{"compound": "Al2Ru", "space_group": "I4/mmm", "system": "(100)-oriented surface, 6.2 Å thin film", "method": "GGA-PBE", "work function Φ [eV]": 4.26}
{"compound": "Al2Cu", "system": "slab model of the (110) surface, ca. 8 Å thick, outermost aluminum exchanged for ruthenium", "method": "GGA-PBEsol", "work function Φ [eV]": 4.93}
{"compound": "CHf3N3Ti", "space_group": "P4mm", "system": "(110)-oriented surface, 4.5 Å thin film", "method": "GGA-PBE", "work function Φ [eV]": 2.76}
{"compound": "NiSi2", "system": "slab model of the (111) surface, with a thickness of about 12 Å", "method": "GGA-PBE", "work function Φ [eV]": 4.55}
{"compound": "GaSbTe3", "space_group": "R3m", "system": "atomically thin sheet, number of layers: 3", "method": "r²SCAN", "remark": "doubtful", "work function Φ [eV]": 4.62}
{"compound": "BCr", "system": "slab model of the (001) surface, ca. 9 Å thick, outermost chromium exchanged for tungsten", "method": "r²SCAN", "work function Φ [eV]": 4.34}
{"compound": "AuGe2", "space_group": "Fm-3m", "system": "(311) surface, 9.3 Å film", "method": "MS2", "work function Φ [eV]": 4.52}
{"compound": "δ-NW", "space_group": "P-6m2", "system": "(11-20)-oriented surface, 7.1 Å thin film", "method": "r²SCAN", "work function Φ [eV]": 4.54, "lab value": "NW (phase not stated): work function 5 eV (capacitor top electrode material)"}
{"compound": "Ge2NiPd", "space_group": "Pmn2_1", "system": "(100)-oriented surface, 3.6 Å thin film", "method": "GGA-PBEsol", "work function Φ [eV]": 4.85}
{"compound": "N3Nb2Ta", "space_group": "Amm2", "system": "(010)-oriented surface, 5.9 Å thin film", "method": "rev-vdW-DF2", "work function Φ [eV]": 4.46}
{"compound": "ordered Zr0.5Ti0.5N", "space_group": "Pmmn", "system": "(010)-oriented surface, 4.5 Å thin film", "method": "optB86b-vdW", "work function Φ [eV]": 3.00}
{"compound": "CeGe2Mn2", "space_group": "I4/mmm", "system": "(100)-oriented surface, 7.9 Å thin film", "method": "GGA-PBEsol", "remark": "doubtful", "work function Φ [eV]": 3.97}